Computed values

Within HSE, Pd₃Si (Pm3̄m, no. 221) is found to have a formation energy of -0.5 eV/atom. As measured, Pd3Si (Pnma) has a formation enthalpy of -253 kJ/mol, or -0.655 eV/atom (298 K).